hexagonal GaN (P63mc) in which S substitutes for 1.39% of the N (dopant concentration 6.1×10²⁰ cm⁻³), periodic neutral impurities, r2SCAN lattice of the undoped host, spin-orbit coupling neglected | r2SCAN meta-GGA (remark: the same calculation in HSE06 missed its lab check) | EF relative to the VB edge: 3.300 eV | increase in the optical gap ΔEg,opt: 1.095 eV | optical effective mass of the conduction electrons: 0.372 m_e | bare plasma energy: 1.50 eV
TiO2 with an amorphous structure, reaction Ti-O + H2 → Ti-H + H-O of one molecule with one Ti-O bond, one site chosen for a low-lying TS, d(Ti–O) = 1.83 Å, ∠Ti–O–Ti = 146°, 6 O on the attacked Ti, 2 Ti on the leaving O | r2SCAN+rVV10 (remark: not checked against measurements; a learned potential made the glass; the search is unsure in glasses with a metal) | E(pre-reaction complex) − E(empty glass) − E(free molecule): 0.30 eV
ZrO2 in the centrosymmetric, antipolar orthorhombic Pbca structure, polar-phase (001) in-plane lattice, ε∥ = +1%, this phase in its lowest-energy epitaxial orientation | DFT (PBEsol) (remark: not checked against measurements) | shortest pseudocubic lattice parameter: 4.983 Å | intermediate axis length of the pseudocubic unit cell: 5.101 Å | max(apc, bpc, cpc): 5.309 Å
amorphous Al2O3 with 7.2 OH per 100 Å² of surface, reaction O-H* + Hf(NMe2)4 → O-Hf(NMe2)3* + HNMe2 (Hf(NMe2)4 = tetrakis(dimethylamido)hafnium) at a full inhibitor layer of aniline (bound by aniline + OH* → C6H6N* + H2O; 4.5 per nm²), 1.11 nm² supercell, gas pressure 10 Pa | transition-state theory on r2SCAN+rVV10 (remark: not checked against measurements; from a constrained structure, not a true saddle; one patch of a glass that a learned potential made; the slab has a lower form; with estimated vibrations) | lg(A/s⁻¹) for the forward reaction of the adsorbed reactant, T = 250 °C: 9.9 | log10[k(250 °C)/s⁻¹] for the adsorbed precursor state reacting: -86.8
the gas-phase dissociative ionization e⁻ + WCl4(NH2) → WCl3(NH2)⁺ + Cl + 2 e⁻ | PBE0-D3(BJ)//ωB97X-D3(BJ) (remark: not checked against measurements) | thermodynamic threshold (T = 0 K): 10.69 eV
glassy In2O3, In atom (bonded to 5 O; 2.14 Å from the defect) at an O vacancy (charge +2; the missing O was bonded to 4 In; nearest metals In at 2.1 Å, In at 2.2 Å, In at 2.3 Å, In at 2.7 Å and In at 3.5 Å) | HSE06 on r2SCAN geometries (remark: such values missed their lab check, which had only other elements; a learned potential made the glass; the structure isn't a minimum in HSE06; includes a lasting rearrangement of the glass) | quadrupole coupling constant C_Q of ¹¹⁵In: -187 MHz
gas-phase dissociation TaCl(NMe2) → Ta(NMe2) + Cl | PBE0-D3(BJ)//ωB97X-D3(BJ) (remark: not checked against measurements; a ground state's spin is unsure) | energy required to break the bond at T = 0 K: 5.06 eV
loss of I⁻ from GaF2I on gas-phase electron attachment to leave neutral GaF2 | ωB97M-V//ωB97X-D3(BJ) (remark: not checked against measurements) | thermodynamic threshold (T = 0 K): -0.10 eV
dipolar dissociation (DD) channel e⁻ + ClNO2 → Cl⁻ + [NO2]⁺ + e⁻ (gas phase) | B2GP-PLYP-D3(BJ)//ωB97X-D3(BJ) (remark: not checked against measurements) | thermodynamic threshold (T = 0 K): 7.33 eV
Si3N4 with an amorphous structure, reaction Si-N + H2 → Si-H + H-N of one molecule with one Si-N bond, one representative bond, d(Si–N) = 1.74 Å, forming ∠Si–N–Si = 93° and 145°, attacked Si bound to 4 N, leaving N to 3 Si | r2SCAN+rVV10 (remark: this method missed its lab check on reaction energies; a learned potential made the glass; the attacked bond doesn't fully break) | reaction free energy (25 °C, 1 bar of each gas): 1.73 eV | reaction free energy (400 °C, 1 bar of each gas): 2.25 eV | reaction free energy (900 °C, 1 bar of each gas): 2.95 eV
gaseous VCp, name: (cyclopentadienyl)vanadium | binary-encounter-Bethe (BEB) theory on Hartree-Fock orbitals with an ωB97M-V threshold (remark: not checked against measurements; Hartree-Fock's electronic state may differ from DFT's) | total electron ionization (EI) cross-section maximum: 14.8 Å² | peak position of the electron-impact ionization cross section: 68 eV
amorphous SiO2 with 4.1 OH per 100 Å² of surface, reaction O-[C3H9Si]* + Zr(NMe2)4 → O-Zr(NMe2)3* + [C3H9Si]NMe2 (Zr(NMe2)4 = tetrakis(dimethylamido)zirconium) at a full inhibitor layer of (dimethylamino)trimethylsilane (bound by SiMe3(NMe2) + H* → SiC3H9* + C2H7N; 2.8 per nm²), less one molecule per cell,, A = 1.45 nm² per cell | r2SCAN+rVV10 (remark: not checked against measurements; one patch of a glass that a learned potential made; the slab has a lower form) | transition-state energy relative to the separated reactants: 1.39 eV | activation barrier relative to the adsorbed state: 2.16 eV | ΔE, separated reactants → adsorbed products: 0.04 eV | reaction energy to the fully separated products, referenced to the separated reactants: -0.56 eV
otherwise H-covered Si(001)-2×1, band of the Si-H stretch of SiH2 bonded to two Si (the higher in wavenumber of 2 such; one mode per cell) at the reacting site before the step Cl* + H* → HCl(g) (with both atoms from the first of two neighbouring top atoms that aren't dimerised (SiH-Cl and SiH-H); each site atom also has an outer H), 2.4 nm² cell | rev-vdW-DF2 (remark: not checked against measurements) | out-of-plane IR intensity per cell: 3.1 km/mol
pair of neutral Al and Rb atoms in vacuum, pair energy minus the sum of the isolated-atom energies, lowest state found | scalar-relativistic Hartree-Fock (remark: not checked against measurements) | interaction potential at an internuclear distance of 1.8 Å: 7.846 eV | interaction potential at an internuclear distance of 2 Å: 4.538 eV | interaction potential at an internuclear distance of 2.2 Å: 2.645 eV | interaction potential at an internuclear distance of 2.4 Å: 1.496 eV | interaction potential at an internuclear distance of 2.6 Å: 0.800 eV | interaction potential at an internuclear distance of 2.8 Å: 0.405 eV
the reaction MoO2(CH3)I* → MoO2I* + CH3* on Mo(321) | RPBE//rev-vdW-DF2 (remark: only an estimate, as no saddle converged) | activation energy from the adsorbed reactant: 0.60 eV
amorphous HfO2 with 6.7 OH per nm², reaction Hf(NEtMe)4 → HfC12H32N4(H)* (in which the surface's O-H bond parts, with what it took from the surface in brackets; Hf(NEtMe)4 = tetrakis(ethylmethylamido)hafnium) at a full inhibitor layer of acetic acid (bound by AcOH + OH* → C2H3O2* + H2O; 6.7 per nm²), less one molecule per cell,, 1.19 nm² cell, gas at 10 Pa | transition-state theory on HSE06-D3(BJ)//r2SCAN+rVV10 (remark: not checked against measurements; crowded by its periodic images; one patch of a glass that a learned potential made; with estimated vibrations) | Arrhenius activation energy of the surface reaction starting from the adsorbed state at 250 °C: 0.96 eV | log10[k(250 °C)/s⁻¹] for the adsorbed precursor state reacting: 3.9 | base-10 logarithm of the per-site forward rate in s⁻¹ at 250 °C, assuming no reverse reaction: -8.0